PBEsol predicts that CLa3P [Cmcm] (remark: without LO-TO splitting) has a highest-frequency Γ mode without LO–TO splitting of 360 1/cm.
rVV10 predicts that C24H10F24N10Ir2 [P-1] (remark: without LO-TO splitting) has a highest-frequency Γ mode without LO–TO splitting of 3224 1/cm.
SevenNet-l3i5+D3(BJ) (machine-learned potential) gives ordered Al0.5Ga0.5S [Cm] (remark: without LO-TO splitting) a highest-frequency Γ mode without LO–TO splitting of 421 1/cm.
GFN1-xTB (tight binding) gives Cu8Hg [I4/mmm] (remark: without LO-TO splitting) a highest-frequency Γ mode without LO–TO splitting of 146 1/cm.
PET-OMat-S (machine-learned potential) predicts that Ag2Mg4Pd [R-3m] (remark: without LO-TO splitting) has a highest-frequency Γ mode without LO–TO splitting of 250 1/cm.
rVV10 gives C10H4Cl5NO2S [P-1] (-3% uniaxial strain along [001], other dimensions held) (remark: without LO-TO splitting) a highest-frequency Γ mode without LO–TO splitting of 3129 1/cm.
EAM (force field) gives Ti2W5 [C2/m] (remark: without LO-TO splitting) a highest-frequency Γ mode without LO–TO splitting of 290 1/cm.
PBEsol predicts that TiNi6Bi [P4/mmm] (remark: without LO-TO splitting) has a highest-frequency Γ mode without LO–TO splitting of 287 1/cm.
PET-OMat-S (machine-learned potential) gives Mg2SnY3 [P-3m1] (remark: without LO-TO splitting) a highest-frequency Γ mode without LO–TO splitting of 224 1/cm.
MACE-MPA-0 (machine-learned potential) gives La2NiCd4Ge2 [I4/mmm] (remark: without LO-TO splitting) a highest-frequency Γ mode without LO–TO splitting of 171 1/cm.
PET-OMat-S (machine-learned potential) gives AgPt4U [F-43m] (remark: without LO-TO splitting) a highest-frequency Γ mode without LO–TO splitting of 253 1/cm.
PBEsol predicts that Cd2Se3Sn2Te [C2/m] (remark: without LO-TO splitting) has a highest-frequency Γ mode without LO–TO splitting of 145 1/cm.
r²SCAN gives body-centered tetragonal niobium(IV) oxide [I41/a] (+3.6% shear, axes [001] and [110]) (remark: without LO-TO splitting) a highest-frequency Γ mode without LO–TO splitting of 780 1/cm.
EAM (force field) gives NiPdPt4 [Cmmm] (remark: without LO-TO splitting) a highest-frequency Γ mode without LO–TO splitting of 204 1/cm.
PET-MAD-S 1.6 (machine-learned potential) gives CdHgTiSe4 [I-4] (remark: without LO-TO splitting) a highest-frequency Γ mode without LO–TO splitting of 326 1/cm.
rVV10 gives C6H4Br2O2Te [Pc] (remark: without LO-TO splitting) a highest-frequency Γ mode without LO–TO splitting of 3047 1/cm.
GAM predicts that RbSe4TaTl2 [I-42m] (remark: without LO-TO splitting) has a highest-frequency Γ mode without LO–TO splitting of 255 1/cm.
PET-OMat-S (machine-learned potential) gives Mo6W5Ru [Immm] (remark: without LO-TO splitting) a highest-frequency Γ mode without LO–TO splitting of 243 1/cm.
PBEsol predicts that In4S4Sn [Pa-3] (lattice parameters set to In4SnSe4 values) (remark: without LO-TO splitting) has a highest-frequency Γ mode without LO–TO splitting of 304 1/cm.
rVV10 gives AuSnBi [F-43m] (remark: without LO-TO splitting) a highest-frequency Γ mode without LO–TO splitting of 85 1/cm.
PBEsol predicts that AsLa2Mg2Sb2 [I4/mmm] (remark: without LO-TO splitting) has a highest-frequency Γ mode without LO–TO splitting of 480 1/cm.
PET-OMat-S (machine-learned potential) predicts that Ni2PtRu7 [P3m1] (remark: without LO-TO splitting) has a highest-frequency Γ mode without LO–TO splitting of 265 1/cm.
PBEsol gives AsBiLa2 [P4/mmm] (remark: without LO-TO splitting) a highest-frequency Γ mode without LO–TO splitting of 148 1/cm.
PET-OMat-S (machine-learned potential) predicts that Pt2NiCu9 [Cmmm] (remark: without LO-TO splitting) has a highest-frequency Γ mode without LO–TO splitting of 236 1/cm.